We ran PBEsol on InAl$_{4}$AsSb$_{4}$ (space group Imm2) (in the GaAl$_{4}$AsSb$_{4}$ lattice) and found that its calculated smallest valence-to-conduction band gap at the same k-point is 1.076 eV.